DFT results

compound; symmetry; case; theory; remark; isotropic hf interaction constant a of ⁶⁹Ga [MHz]; ⁶⁹Ga anisotropic hyperfine parameter b (A∥ = a + 2b) [MHz]
wurtzite GaN; -; point defect Pt_Ga, charge +2, spin 1/2, about Cs symmetry, nucleus: Ga with 4 N at 1.92 to 1.97 Å, 3.29 Å from the atom with the most spin, mean of 2 alike; HSE06; "rough, as it's sensitive to the k-mesh; the isotropic part lacks core polarization"; -14.0; 4.09
beta-Ga2O3; C2/m; vanadium (V, which isn't a vacancy) on Ga's site, charge +1, spin 1/2, on the Ga site with 6 O at a mean 2.00 Å, about Cs symmetry, nucleus: Ga with 6 O at 1.93 to 2.08 Å, 3.07 Å from the atom with the most spin, mean of 2 alike; DD-PBE0 on HSE06 geometries; the isotropic part lacks core polarization; 75.5; 2.20